triclinic In7GaAsSb7 (space group No. 1), neutral In vacancy (V(In)) (site 5 of 7), pure-element reservoirs, 48-atom supercell by r2SCAN (remark: doubtful: it includes the strain energy of another functional's geometry) -> formation energy 3.2 eV